With vdW-DF3-opt1, we obtain for a Hf₂GaN(11-20) slab [R3m, no. 160] (9.5 Å slab) a theoretical band gap Eg of 0.00 eV.
Calculations on Ir₄P₅N₃ [P1, no. 1] with TPSS (remark: doubtful: the gap is so narrow that the bands may be inverted) yield an electron effective mass of 1.48 m₀.
Calculations on Cs₂KMoCl₆ [Fm-3m, no. 225] with DFT-PBEsol yield a reciprocal of the direction-averaged inverse hole effective mass of 2.890 m₀ and a highest spin magnetic moment among all atomic sites of 1.904 μB.
With TM, we obtain for RbCrSnSe4 [Pm] a highest spin magnetic moment among all atomic sites of 2.961 μB.
Calculations on a Cr atom occupying a Ge lattice site in stannite Cu₂CdGeSe₄ (1 in every 5 substituted) with r²SCAN+rVV10 yield a cell spin magnetic moment of 2 μB and a highest spin magnetic moment among all atomic sites of 2.704 μB.
Calculations on an Au₃AgCu₂(101) slab [P4/mmm, no. 123] (10.9 Å slab) with DFT-r2SCAN yield an E_vac − EF of 4.66 eV.
With DFT-r2SCAN, we obtain for a Nb₅TiC₆(010) slab [C2/m, no. 12] (9.4 Å slab) a specific surface energy of 3.31 J m⁻².
With DFT-PBEsol, we obtain for a P atom occupying a S lattice site (site 3 of 5) in Zn₇S₅Te₂ [P1, no. 1] (1 in every 10 substituted) (remark: doubtful) a substitution energy of 1.75 eV.
Calculations on a Fe₅O₈(100) slab [C2/m, no. 12] (4.8 Å slab) with HSE12s yield a magnetization M of 1.08 Bohr magnetons per atom.
Calculations on a TiZn₃(0001) slab [P6₃/mmc, no. 194] (8.5 Å slab) with vdW-DF-C09 yield a theoretical band gap Eg of 0.00 eV.
With MS1, we obtain for an atomically thin sheet of CoO₈Cl₂ an IP of 8.12 eV.
Calculations on a Ti₃Mo(110) slab [Imma, no. 74] (4.5 Å slab) with optB88-vdW (remark: doubtful: it includes the strain energy of another functional's geometry) yield a specific surface energy of 2.14 J m⁻².
Experimentally, Mg2SiO4 (forsterite, Pnma) has a band gap of 8.8 eV. With DD-r²SCANH, we obtain for Mg₂SiO₄ [Cmc2₁, no. 36] a theoretical largest gap near EF of 8.797 eV and a theoretical HOMO-LUMO gap of 8.797 eV.
With HISS+SOC, we obtain for a CaMgAu₂(110) slab [P4/mmm, no. 123] (4.8 Å slab) (remark: doubtful) an E_vac − EF of 3.09 eV.
Calculations on Zn substituting for Mo in β-MoB2 [R-3m] (1 in 8) with PBEsol+DMFT yield a maximum PM-phase persistent d-shell moment of 0.099 μB and a maximum instantaneous local moment of a d shell of 1.721 μB.
In the lab, UAsTe (I4/mmm) shows an ordered moment of 1.29 μB (for U, neutron diffraction). With PBEsol+SOC, we obtain for UAsTe [P4/nmm] an average DOS within approximately ±0.2 eV of the Fermi level of 1.976 states/eV per atom, a highest spin magnetic moment among all atomic sites of 1.725 μB and a magnitude of the largest atomic orbital magnetic moment of 2.444 μB.